First-principles data

At the GGA-PBEsol level, Li3CrS4 (space group P-43m) shows an elastic constant C44 of 2.31 GPa, a largest spin moment on one atom of 0.875 μB and a Poisson's ratio (Hill average) of 0.315.